Simulation summary

Crystal	Case	Method	Remark	Result
wurtzite AlN with Sr on 8.33% of the cation sites and Si on 8.33% of the cation sites	stress-free, one quasi-random Al40Sr4Si4N48 cell	r2SCAN+rVV10	-	mean Bader charge of Al 2.49 e; mean Bader charge of Sr 1.40 e; mean Bader charge of Si 3.12 e; mean Bader charge of N -2.45 e
surface reaction AlH(CH3)Cl_ads → AlHCl_ads + CH3_ads at the Al/Ni-terminated (110) surface of NiAl	-	optB88-vdW//rev-vdW-DF2	the same calculation in rev-vdW-DF2 missed its lab check	activation barrier from the adsorbed reactant 0.79 eV; energy of the transition state relative to the gas-phase reactant -1.08 eV
beta-Si3N4	substitutional C on the N site complexed with substitutional Ge on the Si site (CN–GeSi), charge 0, spin 1/2, on the N site with 3 Si at a mean 1.73 Å, about Cs symmetry, nucleus: Si with 4 N at 1.72 to 1.75 Å, 3.45 Å from the atom with the most spin, mean of 2 alike	DD-PBE0 on HSE06 geometries	-	net spin on the atom (in its Voronoi cell) 0.000 electrons
amorphous Al2O3 bearing 7.2 OH groups per square nanometer	Al atom (bonded to 3 C, and to O of the surface) of intact adsorbed AlMe3, adsorption density 0.90 nm⁻²	PBEsol ΔSCF on r2SCAN+rVV10 geometries	its lab check passed, but had no case like this; one small patch, and a learned potential made the glass; the surface is metastable, as it has a lower form; its calibration, in a metal, may not carry over; at best metastable, as a reacted form is lower; a bond of the surface opens	core-level Al 2p3/2 binding energy (from the vacuum level of the adsorbate-free surface, calibrated to one measured line) 76.91 eV
clean AlN(10-10)	O atom (bonded to Mo) of intact adsorbed MoO2Cl2, adsorption density 1.08 nm⁻²	r2SCAN ΔSCF on r2SCAN+rVV10 geometries	its lab check passed, but had no case like this; partly dissociated, with a bond stretched by over 18%; at best metastable, as a reacted form is lower; less sure, as electrons probably drifted into a level that the hole pulls down	core-level O 1s binding energy (from the vacuum level of the adsorbate-free surface, calibrated to one measured line) 536.25 eV
F substituted for one Ta atom 3.3 Å beneath the N-terminated (10-11) surface of ε-TaN	F displaced from the lattice site after relaxation	BEEF-vdW on rescaled rev-vdW-DF2 geometries	the same calculation in rev-vdW-DF2 missed its lab check on pure metals	substitution energy (F taken from gaseous HF minus ½ H2, Ta returned to solid Ta) 4.18 eV
first intermediate in the aqueous cleavage of the Ge-Si bond of Ge(SiH3)(OH)2-SiH3 (a cluster model of SiGe) by F⁻	4 further explicit waters, etchant at 1 mol/L, associative path; at this point: adduct	B3LYP-D4/C-PCM	-	Ge-Si distance (bond to the leaving group) 2.391 Å; Ge-F distance (new bond) 2.159 Å; angle between the new bond and the bond to the leaving group 82 degrees
amorphous InGaZnO4 of low density (5.53 g/cm³)	O atom (bonded to 1 In, 2 Ga and 1 Zn; 3.75 Å from the defect) at an O vacancy holding one H (charge -1; as H on metal; the missing O was bonded to 2 In and 1 Zn; nearest metals In at 2.0 Å, In at 2.1 Å, Zn at 2.7 Å, Zn at 3.5 Å and In at 3.6 Å)	LAK on r2SCAN geometries	such values missed their lab check; a learned potential made the glass; it may ionize in a larger cell; metals trap two of the electrons, and in HSE06 such forms are almost never as stable as charge +1	quadrupole coupling C_Q of ¹⁷O 4.41 MHz
amorphous In-Ga-Zn oxide (In:Ga:Zn = 3:1:2)	In atom (neighbours O at 2.03, 2.05, 2.17, 2.19 and 2.43 Å; H at 2.31 Å; nearest metal Zn at 2.91 Å; 2.31 Å from the defect) at interstitial H (charge 0; as H on metal; nearest metals Zn at 1.8 Å, In at 2.3 Å, In at 2.8 Å, Zn at 3.0 Å and Ga at 3.1 Å)	LAK on r2SCAN geometries	a learned potential made the glass; the structure isn't a minimum in HSE06; this form is never the stable one in HSE06	net s spin on the atom (in its PAW sphere) -0.005 electrons; net p spin on the atom (in its PAW sphere) -0.002 electrons; net d spin on the atom (in its PAW sphere) 0.006 electrons
reaction Ta(N(CH3)2)2* + H* → Ta(N(CH3)2)* + HN(CH3)2* on Al-terminated Al3Ta(110)	-	rev-vdW-DF2	this method missed its lab check; the saddle is only one stage's, and another may be higher; DFT didn't follow the whole path	activation barrier from the separately adsorbed reactants 1.22 eV
gas-phase DEA channel Al(NCO)3 + e⁻ → Al(NCO)2⁻ + NCO	-	r2SCAN-D4//ωB97X-D3(BJ)	not checked against measurements	thermochemical threshold energy at 0 K 2.99 eV
the aqueous cleavage of the Si-N bond of SiH-NH at a corner of the cage Si4(NH)6, whose other corners bear H (a cluster model of silicon nitride) by OH⁻	3 further explicit waters, etchant at 1 mol/L, associative path	LC-ωPBE-D3(BJ)/SMD//B3LYP-D4	this method missed its lab check	Gibbs energy of the reactant complex relative to the separated reactants (25 °C) 27.8 kJ/mol; Gibbs energy of the first transition state relative to the separated reactants (Si-O forms, 25 °C) 49.1 kJ/mol; Gibbs energy of the intermediate relative to the separated reactants (adduct, 25 °C) 20.0 kJ/mol; Gibbs energy of the second transition state relative to the separated reactants (Si-N breaks and H transfer, 25 °C) 28.8 kJ/mol; Gibbs energy of the product complex relative to the separated reactants (25 °C) -88.9 kJ/mol